| Crystal | Space group | System | Theory | Result |
|---|---|---|---|---|
| ReMo2S3Se3 | P3m1 | - | r²SCAN+D3(BJ) | density of states within about 0.2 eV of the Fermi level 0.442 states/eV per atom |
| Ni2AgSn | Ama2 | at 2 GPa | r²SCAN+rVV10 | density of states within about 0.2 eV of the Fermi level 0.600 states/eV per atom |
| trigonal Ge$_3$S$_2$Te$_4$ | P3m1 | +0.5% biaxial strain in the (0001) plane | MVS | density of states within about 0.2 eV of the Fermi level 0.455 states/eV per atom |
| Mn2PtPdNi2 | P4/mmm | at 2 GPa | DFT (LDA) | density of states within about 0.2 eV of the Fermi level 1.364 states/eV per atom; spin polarisation near the Fermi level 10.94 %; largest spin moment on one atom 3.151 μB; orbital moment of the most magnetic element 0.014 μB |